DFT results

Calculations on Al–I bond cleavage in adsorbed AlI on Mo(110), leaving Al* and I* with RPBE//rev-vdW-DF2 yield an activation barrier from the adsorbed reactant of 0.01 eV and an energy of the transition state relative to the gas-phase reactant of -2.38 eV.